{"compound": "monoclinic F₁₀ORb₂V₂", "space_group": "No. 13", "method": "r²SCAN", "net spin moment [μ_B/atom]": 0.00}
{"compound": "tetragonal Ga₂Mn₃N₂V₃", "space_group": "No. 115", "system": "-1.5% biaxial strain parallel to (110), zero out-of-plane strain", "method": "GGA-PBE", "net spin moment [μ_B/atom]": 0.36}
{"compound": "orthorhombic Fe₂Ga", "space_group": "No. 65", "method": "WC", "net spin moment [μ_B/atom]": 0.00}
{"compound": "orthorhombic FeGeSn", "space_group": "No. 46", "system": "FM state", "method": "r²SCAN", "net spin moment [μ_B/atom]": 0.64}
{"compound": "NaFeTi3O8", "space_group": "Cm", "method": "r²SCAN", "net spin moment [μ_B/atom]": 0.00}
{"compound": "monoclinic ordered Na₀.₅Li₀.₅VSe₂", "space_group": "No. 10", "method": "PW91", "net spin moment [μ_B/atom]": 0.50}
{"compound": "beta-H₂NiO₂", "method": "HSE", "net spin moment [μ_B/atom]": 0.40}
{"compound": "Mn₂Nb Laves phase", "system": "under uniaxial strain of -1.5% in the [112̄0] direction, other dimensions fixed", "method": "GGA-PBE", "net spin moment [μ_B/atom]": 0.18}
{"compound": "EuSrSeTe", "space_group": "R3m", "method": "SCAN", "net spin moment [μ_B/atom]": 1.75}
{"compound": "tetragonal Co₂FeNi₂", "space_group": "No. 139", "method": "WC", "net spin moment [μ_B/atom]": 1.46}
{"compound": "tetragonal B₂MnW₂", "space_group": "No. 127", "method": "r²SCAN", "net spin moment [μ_B/atom]": 0.49}
{"compound": "Sn2VS4Se2", "system": "sheet", "method": "LDA", "net spin moment [μ_B/atom]": 0.08}